According to r2SCAN+rVV10//rev-vdW-DF2, the reaction CH3OH* → CH3* + OH* on Ir(111) precovered with 13.6 F per nm² (1.03 nm² cell) (remark: the same calculation in rev-vdW-DF2 missed its lab check on clean surfaces' barriers; any barrier to entering the layer is left out; only an estimate, as no saddle converged) has an energy of the transition state relative to the gas-phase reactant of -0.99 eV.